{"compound": "the reaction Si2H6* → SiH3SiH2* + H* on Mo(110) precovered with 3.6 Br per nm²", "system": "1.12 nm² cell", "method": "harmonic transition-state theory on optB88-vdW//rev-vdW-DF2", "remark": "the same calculation in rev-vdW-DF2 missed its lab check on clean surfaces' barriers; an adsorbate has partly split; it may split as it lands; may be too fast, as any rise to the separated fragments isn't counted; a reactant or product has no intact minimum; further bonds break past the saddle", "log10 of the rate constant of the forward reaction in s⁻¹ at 200 °C": 13.0, "log10 of the rate constant of the forward reaction in s⁻¹ at 300 °C": 13.0, "log10 of the rate constant of the forward reaction in s⁻¹ at 400 °C": 13.1}
{"compound": "non-crystalline In-Ga oxide of metal composition In:Ga = 2:1", "system": "O atom (bonded to 3 In and 1 Ga at 1.98 to 2.27 Å), quenched, defect-free, sample ID 8", "method": "LAK on r²SCAN geometries", "remark": "such values missed their lab check; a learned potential made the glass", "¹⁷O quadrupolar coupling constant C_Q [MHz]": 2.80}
{"compound": "Be-doped GaSb (F-43m, 2.7×10²⁰ cm⁻³, 1.56% of Ga sites substituted)", "system": "non-SOC calculation, ordered array of charge-neutral dopants, undoped r2SCAN+rVV10 cell parameters", "method": "LAK on r²SCAN geometries", "remark": "the same calculation in HSE06 missed its lab check", "increase in the optical gap ΔEg,opt [eV]": 0.325, "m*_opt (holes) [m₀]": 0.313, "Drude plasma frequency [eV]": 1.10}
{"compound": "w-aluminum nitride", "system": "complex formed by a Hf substitutional on Al and a Zr substitutional on Al, charge 0, spin 1, about Cs symmetry, nucleus: Hf with 5 N at 2.05 to 2.88 Å, part of the defect, 2.84 Å from the atom with the most spin", "method": "PBEsol on HSE06 geometries", "remark": "the ground state is unsure", "spin density integrated over the atom's Voronoi cell [electrons]": 0.451}